DFT results

Ag3Al5 (Fmm2)
functional: DFT-PBEsol
remark: doubtful
electronic DOS in a window of about ±0.2 eV centered on the Fermi energy: 0.353 states/eV per atom

triclinic Ag2PAsO6 (P-1)
functional: DFT-r2SCAN
calculated minimum direct band gap: 1.389 eV

ZrTe2S6 (C2/m), -2% biaxial strain in the (001) plane
functional: HSE06+D3(BJ)
atomic volume: 22 Å3/atom

rhombohedral TaNiSi4 (R-3m)
functional: PET-OMat-S (machine-learned potential)
remark: without LO-TO splitting
highest Γ-point phonon frequency: 378 cm⁻¹

NaAg3HfS4 (P-43m)
functional: DFT-PBEsol
calculated minimum direct band gap: 1.744 eV

monoclinic ordered CaS0.8Se0.2 (C2/m)
functional: DFT-PBEsol
hole effective mass mh* harmonically averaged over directions: 0.495 m0
Hill shear modulus: 40.36 GPa
VRH Young's modulus: 98.72 GPa
Poisson's ratio (Voigt–Reuss–Hill average): 0.223
speed of sound (longitudinal, polycrystalline): 6.191 km s⁻¹

tetragonal Si3Ge2Sn (I-4m2)
functional: PET-MAD-S 1.6 (machine-learned potential)
C44: 51.06 GPa
Poisson's ratio (Voigt–Reuss–Hill average): 0.257
hardness (Vickers, empirical estimate): 6.229 GPa
speed of sound (longitudinal, polycrystalline): 5.505 km s⁻¹
isotropic aggregate VS: 3.150 km s⁻¹
Debye temperature derived from elastic moduli: 365.4 K

Li3NbS3Te (R3m), +2% biaxial strain in the (0001) plane
functional: DFT-PBEsol
remark: without LO-TO splitting
highest Γ-point phonon frequency: 472 cm⁻¹

monoclinic Fe6Co4NiPd (C2/m)
functional: DFT (LDA)
electronic DOS in a window of about ±0.4 eV centered on the Fermi energy: 1.140 states/eV per atom
spin polarization near the Fermi level: -49.54 %
largest local magnetic moment (spin contribution): 2.582 Bohr magnetons

tetragonal ZrAuGe2 (P4/nmm)
functional: DFT-PBEsol
formation energy per atom: -0.5 eV atom⁻¹

orthorhombic TaNi3 (Fmmm)
functional: DFT-PBEsol
calculated bandgap: 0.0 eV

Heusler VFe2Al
functional: DFT-r2SCAN
atomic volume: 11 Å3/atom

orthorhombic TaW5 (Cmmm), -3.6% uniaxial strain along [001]
functional: vdW-DF3-opt2
electronic DOS in a window of about ±0.2 eV centered on the Fermi energy: 0.382 states/eV per atom
energy relative to the unstrained structure: 25.60 meV per atom
tension-positive uniaxial stress: -13.62 GPa

In2AlGaS4 (I-42m)
functional: rVV10
atomic volume: 24 Å3/atom

orthorhombic ordered Cs0.25K0.5Li0.25Cl (Cmmm)
functional: MACE-MPA-0 (machine-learned potential)
remark: doubtful: the cell and its end members may not have kept one structure
mixing energy relative to CsK3Cl4 and CsLi3Cl4 in the Cmmm structure: -0.192 meV per atom

trigonal SrCoO6Br (P312), +1% uniaxial strain along [0001], other dimensions held
functional: DD-RSH-CAM
calculated minimum direct band gap: 4.887 eV

monoclinic ordered MgS0.25Te0.75 (Cm), -2% biaxial strain in the (001) plane
functional: PET-OMAD-S (machine-learned potential)
energy relative to the unstrained structure: 3.445 meV per atom
half-trace of the in-plane stress tensor (compression negative): -0.928 GPa

orthorhombic K2PtS2 (Cmc21), at 3 GPa
functional: evGW0@r2SCAN
calculated bandgap: 3.0 eV

Tl3VO4 (Imm2), -0.75% uniaxial strain along [100]
functional: GW (G₀W₀@HSE06)
calculated minimum direct band gap: 4.248 eV

trigonal MgP2O6 (P-31m)
functional: MS-PBEl
formation energy per atom: -2.2 eV atom⁻¹

rhombohedral ordered CdPbSe0.5Te1.5 (R3m)
functional: DFT-r2SCAN
hole effective mass mh* harmonically averaged over directions: 0.721 m0

triclinic La2GdAl3Te6 (P1)
functional: DFT-r2SCAN
bulk modulus: 51 GPa

trigonal In3Al3P5As (P3m1)
functional: DFT-PBEsol
isotropic aggregate VS: 3.029 km s⁻¹
Debye temperature derived from elastic moduli: 352.6 K

K4Cu4SeS3 (Imm2), +1.2% biaxial strain in the (010) plane
functional: DFT-HSE06
calculated minimum direct band gap: 1.458 eV
energy relative to the unstrained structure: 2.559 meV per atom
half-trace of the in-plane stress tensor (compression negative): 1.485 GPa